Simulation summary

We ran r2SCAN+rVV10 on RbTlCdCl6 (P312) and found that its Rb 4p electron count per atom (filled states) is 6.0, its occupied Rb 4p band center relative to the valence band maximum is -8.16 eV, its Tl 6s electron count per atom (filled states) is 1.0, its occupied Tl 6s band center relative to the valence band maximum is -5.47 eV, its Tl 6p electron count per atom (filled states) is 1.3 and its Cd 4d electron count per atom (filled states) is 10.

We ran r2SCAN+rVV10 on Ta4S9Br8 (I4mm) and found that its E_form is -0.92 eV atom⁻¹.

When Sn2NaSbCl8 (P2/m) is calculated with r2SCAN+rVV10, the Sn 5s electron count per atom (filled states) is 1.9, the occupied Sn 5s band center relative to the valence band maximum is -5.11 eV, the Sn 5p electron count per atom (filled states) is 1.3, the Sb 5s electron count per atom (filled states) is 2.0, the occupied Sb 5s band center relative to the valence band maximum is -7.98 eV and the Sb 5p electron count per atom (filled states) is 1.9.

We ran r²SCAN on GaAu6Ca2 (P-3m1) and found that its Vzz(Ca) is 0.10 ×10²¹ V/m², its η of the EFG at Ca is 0.00, its magnitude of CQ(Ca) is 0.100 MHz, its max. NQR freq. (Ca) is 0.021 MHz, its Vzz(Ga) is -2.58 ×10²¹ V/m² and its η of the EFG at Ga is 0.00.

We ran r²SCAN on Sc2TiRh3 (P4/mmm) and found that its Vzz(Sc) is -1.16 ×10²¹ V/m², its η of the EFG at Sc is 0.00, its magnitude of CQ(Sc) is 6.15 MHz, its max. NQR freq. (Sc) is 1.32 MHz, its Vzz(Ti) is 0.23 ×10²¹ V/m² and its η of the EFG at Ti is 0.00.

We ran r2SCAN + SOC on Co4TaMg (F-43m) and found that its spin magnetisation is 0.79 T.

We ran r²SCAN on Sr4AgGa3 (Pmm2) and found that its color coordinate L* is 74, its color coordinate a* is 2, its CIELAB b* is -1 and its chroma (C*ab) is 2.

When Na2CaCeBr8 (P2/m) is calculated with r2SCAN+rVV10, the electron DOS mass mde is 33 mₑ, the 300 K effective density of conduction-band states NC is 4.8e+21 per cm³, the energy separation to the next conduction band is 0.12 eV, the hole effective mass is 14 mₑ, the hole density-of-states effective mass is 10 mₑ and the effective density of states for holes at room temperature is 8e+20 per cm³.

When CoAl2F9 (C2/m) is calculated with r2SCAN+U, the magnetic moment is 0.00 μ_B/atom.

We ran HSE on YbO(OH) (P21/m) and found that its theoretical minimum vertical gap between the valence and conduction bands is 4.64 eV.

We ran r²SCAN on Ga2Au2ZrMg (P-6m2) and found that its Vzz(Mg) is -1.02 ×10²¹ V/m², its η of the EFG at Mg is 0.00, its magnitude of CQ(Mg) is 4.91 MHz, its max. NQR freq. (Mg) is 1.47 MHz, its Vzz(Zr) is 1.25 ×10²¹ V/m² and its η of the EFG at Zr is 0.00.

When Mn2GeTe4 olivine is calculated with r2SCAN+rVV10, the average Bader charge of Mn is 1.00 e, the average Bader charge of Ge is 0.45 e and the average Bader charge of Te is -0.61 e.

We ran r²SCAN on Na2CoS2 (Ibam) and found that its magnetic moment is 0.00 μ_B/atom.

We ran r2SCAN+rVV10 on Na2GeSe3 (P21/c) and found that its Vzz(Ge) is 6.53 ×10²¹ V/m², its η of the EFG at Ge is 0.88, its magnitude of CQ(Ge) is 30.9 MHz and its max. NQR freq. (Ge) is 4.81 MHz.

When Sn4Pd3RhBa2 (P-4m2) is calculated with r²SCAN, the interband imaginary permittivity ε″ at 0.5 eV is 54, the interband imaginary permittivity ε″ at 0.75 eV is 50, the interband imaginary permittivity ε″ at 1 eV is 37, the interband imaginary permittivity ε″ at 1.25 eV is 27, the interband imaginary permittivity ε″ at 1.5 eV is 18 and the interband imaginary permittivity ε″ at 2 eV is 11.

We ran r2SCAN+U on Mn3SiO4F2 (Pnma) and found that its maximum local spin magnetic moment μ_spin within a sphere is 4.22 Bohr magnetons, its mean spin splitting ⟨ΔEs⟩ of the filled bands (topmost 1 eV) is 0.014 eV, its mean spin splitting ⟨ΔEs⟩ of the empty bands (lowest 1 eV) is 0.007 eV and its E(best non-AM order) − E(best AM order) is 4.7 meV per magnetic atom.